Calculated properties

Within r²SCAN+rVV10, monoclinic Cs1 P4 Rb4 in C2/m is found to have a VB1–VB2 splitting in the spin channel of the VBM of 0.55 eV.
Within r²SCAN+U, trigonal F6 Li1 Mg1 W1 in P$\bar{3}$1c is found to have a VB1–VB2 splitting in the spin channel of the VBM of 0.00 eV.